DFT results

crystal & symmetry & functional & shear modulus [GPa] & elastic modulus [GPa] & Poisson's ratio & mass density [g/cm^3] & bulk modulus B [GPa] & universal elastic anisotropy index & measured \\
\hline
CaGeHNaO$_{4}$ & P2$_{1}$ & DFT-r2SCAN & 41.2 & 106 & 0.28 & 3.36 & 81.3 & 0.17 & - \\
AlB$_{14}$Li & Imma & DFT-r2SCAN & 200 & 450 & 0.13 & 2.51 & 199 & 0.20 & density = 2.46 g/cm³ (orthorhombic, 300 K) \\
B$_{2}$CPt$_{2}$Th & I4/mmm & DFT-r2SCAN & 101 & 264 & 0.31 & 13.6 & 230 & 0.61 & - \\
AlHf$_{6}$N & R-3 & DFT-r2SCAN & 57.9 & 151 & 0.31 & 12.1 & 130 & 0.93 & - \\
AgIn$_{3}$Pt$_{4}$Sr$_{2}$ & P-4m2 & DFT-r2SCAN & 21.8 & 60.6 & 0.39 & 10.4 & 88.2 & 0.27 & - \\
CaO$_{6}$SbW & C2/c & r2SCAN+U & 41.8 & 111 & 0.33 & 6.09 & 91.5 & 2.0 & - \\
Ca$_{2}$In$_{3}$Rh$_{2}$ & C2/m & DFT-r2SCAN & 30.5 & 80.2 & 0.32 & 6.72 & 69.2 & 1.6 & - \\
Na$_{2}$RbSi$_{17}$ & Fd-3m & DFT-r2SCAN & 56.0 & 137 & 0.22 & 2.52 & 82.0 & 0.01 & - \\
O$_{8}$PdRe$_{2}$ & P-3 & r2SCAN+rVV10 & 12.7 & 31.6 & 0.24 & 5.73 & 19.2 & 1.8 & - \\
Al$_{14}$SiZn & Amm2 & DFT-r2SCAN & 33.2 & 88.8 & 0.34 & 3.11 & 90.2 & 0.08 & - \\
ScMgPtAu & F-43m & DFT-r2SCAN & 39.8 & 108 & 0.35 & 10.9 & 122 & 0.82 & - \\
HfNb3Zn8 & P3m1 & DFT-r2SCAN & 84.1 & 211 & 0.26 & 8.98 & 144 & 0.03 & - \\